At the MACE-MPA-0 (machine-learned potential) level, the neutral point defect O_i in orthorhombic ZrHfO4 (Cmmm, #65) (pure-element reservoirs, 24-atom supercell) shows an energy of formation of 1.46 eV.
Experiment gives GaAs (F-43m) a longitudinal speed of sound of 5.12 km/s, a transverse speed of sound of 3.35 km/s (300 K) and a Debye temperature of 344 K (0 K). According to DFT-PBE, ZB GaAs has a longitudinal acoustic velocity (polycrystalline average) of 4.764 km/s, a S-wave velocity of the polycrystalline material of 2.822 km/s and an elastic Debye temperature θD of 323.8 K.
According to DFT-PBEsol, the (010) face of orthorhombic AlBN2 (Pmc2_1, #26) (20.1-Å-thick slab) has a calculated minimum direct band gap of 2.257 eV.
According to SevenNet-0 (machine-learned potential), the (100) face of tetragonal TiGeSb (P4/nmm, #129) (5.5-Å-thick slab) has a surface energy per unit area of 1.01 J m-2.
According to DFT-PBEsol, the neutral point defect V_W in a sheet of WS2 (36 atoms/cell) has an E_vac − E_CBM of 5.39 eV.
At the PBE+D3(BJ) level, monoclinic Te2S (C2, #5) shows a calculated largest gap near EF of 0.490 eV and a calculated energy of the lowest unoccupied state relative to the highest occupied state of 0.490 eV.
At the DFT-PBE level, the (101) face of tetragonal CuO (P4_2/mmc, #131) (5.1-Å-thick slab) shows a surface energy per unit area of 0.55 J m-2.
According to PET-OMat-S (machine-learned potential), the neutral point defect V_S in rhombohedral Zn3CS (R32, #155) (pure-element reservoirs, 30-atom supercell) has an energy of formation of 2.90 eV.
At the DFT-PBE level, the (110) surface of Co2FeSi (Fm-3m) (6.0 Å film) (remark: doubtful) shows a D(E) averaged from about 0.2 eV below to about 0.2 eV above EF of 0.769 states/eV per atom.
According to DFT-PBEsol, the (11-20) face of trigonal AlIn2Sb2As (P3m1, #156) (6.6-Å-thick slab) has a calculated minimum direct band gap of 0.450 eV.
According to DFT-PBE, the (11-20) face of hexagonal MoP (6.5-Å-thick slab) has a surface energy per unit area of 2.31 J m-2.
At the PET-MAD-S 1.6 (machine-learned potential) level, the (110) face of monoclinic NbCoO4 (C2/m, #12) (10.8-Å-thick slab) shows a surface energy per unit area of 1.05 J m-2.
At the DFT-r2SCAN level, the (10-10) face of Ni3W2Si Laves phase (12.3-Å-thick slab) (remark: doubtful: it includes the strain energy of another functional's geometry) shows a surface energy per unit area of 3.17 J m-2.
At the MS2 level, the neutral point defect V_C (next to 4 Nb) in trigonal NbSiC2 (P3m1, #156) (32 atoms/cell) shows a D(E) averaged from about 0.4 eV below to about 0.4 eV above EF of 0.235 states/eV per atom.
According to DFT-PBE, the (010) face of monoclinic Cs4NF (C2/m, #12) (9.0-Å-thick slab) (remark: doubtful) has an electron work function of 1.79 eV.
According to DFT-PBEsol, the (11-20) face of rhombohedral ZnGaInO4 (R3m, #160) (4.9-Å-thick slab) (remark: doubtful: it includes the strain energy of another functional's geometry) has a surface energy per unit area of 1.22 J m-2.
According to vdW-DF-C09, the (100) surface of tetragonal SrHfO3 (I4/mcm) (8.6 Å film) (remark: doubtful: it includes the strain energy of another functional's geometry) has a surface energy per unit area of 1.63 J m-2.
At the DFT-PBE level, a neutral Be vacancy in BeMg2S2Se (P3m1) (24-atom cell, from the pure elements) shows an energy of formation of 3.64 eV.
According to DFT-r2SCAN, Ga substituting for Al in B2 AlNi (Pm-3m) (1 in 16) has a D(E) averaged from about 0.4 eV below to about 0.4 eV above EF of 0.436 states/eV per atom.
At the DFT-PBEsol level, a neutral H interstitial in WGe2 (I4/mmm) (27-atom cell) shows a maximum displacement of a host atom from its unrelaxed position of 0.172 angstrom.
At the DFT-PBE level, tetragonal Co2NbTi (P4/mmm, #123) shows a D(E) averaged from about 0.4 eV below to about 0.4 eV above EF of 1.112 states/eV per atom, a degree of spin polarisation around EF of 21.34 % and a largest local magnetic moment (spin contribution) of 1.149 Bohr magnetons.
At the optB86b-vdW level, the (001) face of orthorhombic Fe2MoB4 (Immm, #71) (12.5-Å-thick slab) shows a magnetic moment of 0.31 μ_B/atom.
At the WC level, cubic Au7W (Im-3m, #229) (remark: doubtful: it includes the strain energy of another functional's geometry) shows an enthalpy of mixing ΔH_mix with respect to pure Im-3m tungsten and Im-3m gold of 366.1 meV/atom.
According to rev-vdW-DF2, the neutral point defect V_Pt in trigonal PtHfSe4 (P-3m1, #164) (24 atoms/cell) has an average outward displacement of the defect's nearest neighbors of -0.137 angstrom and a maximum displacement of a host atom from its unrelaxed position of 0.764 angstrom.
At the DFT-PBEsol level, the neutral point defect Ni_Si (site 2 of 2) in tetragonal NiSi3P4 (I-42m, #121) (32 atoms/cell) (remark: doubtful) shows a total spin magnetic moment of the cell of 0.303 Bohr magnetons and a largest local magnetic moment (spin contribution) of 0.038 Bohr magnetons.
In experiments on IrS2 (Pnma), the formation enthalpy is -133 kJ/mol (298 K). According to PET-MAD-S 1.6 (machine-learned potential), pyrite IrS2 has an E_f of -0.44 eV/atom.
According to HSE06@PBE, a (110) film of InP (about 10 Å thick, with N for the outermost P) has an E_vac − E_CBM of 5.05 eV.
At the DFT-PBE level, the (100) surface of SrRu2As2 (I4/mmm) (6.2 Å film) shows a D(E) averaged from about 0.2 eV below to about 0.2 eV above EF of 0.586 states/eV per atom.
At the DFT-r2SCAN level, Ga3AlPAs3 (Cm) shows a shortest nearest-neighbor distance of 2.369 angstrom.
At the DFT-PBEsol level, the neutral point defect Ta_Co (site 1 of 2) in orthorhombic Ni3Co3MoTa (Amm2, #38) (32 atoms/cell) shows an average outward displacement of the defect's nearest neighbors of 0.067 angstrom and a maximum displacement of a host atom from its unrelaxed position of 0.194 angstrom.
At the MS2 level, the (010) face of orthorhombic SnS (Pnma, #62) (10.0-Å-thick slab) (remark: doubtful: it includes the strain energy of another functional's geometry) shows a surface energy per unit area of 0.45 J m-2.
According to DFT-PBE, the (11-20) face of rhombohedral AlYO3 (R-3c, #167) (5.3-Å-thick slab) has an average nearest-neighbor distance ⟨dNN⟩ of 1.928 angstrom, a film thickness (nucleus to nucleus) of 4.490 angstrom and a shortest nearest-neighbor distance of 1.816 angstrom.